Crystal	Space group	Functional	Remark	Energy of mixing from H4NI and H4NBr in the P4/nmm structure [meV/atom]
H₈N₂IBr	P4mm, tetragonal	GGA-PBEsol	doubtful: it includes the strain energy of another functional's geometry	2.656